Simulation summary

At the r²SCAN level, AlMg₁₆Ba₂ [R3m, no. 160] shows a Mg–Al nearest-neighbor distance of 2.92 Å, a distance between nearest magnesium atoms of 3.01 Å, a Ba–Al nearest-neighbor distance of 3.63 Å and a Ba–Mg nearest-neighbor distance of 3.76 Å.